First-principles data

Within r2SCAN, LiZrPS (space group R3m) is found to have a magnetic moment of 0.00 μB per atom.

Within r2SCAN, Rb2LaSbSe4 (space group Cm) is found to have a magnetic moment of 0.00 μB per atom.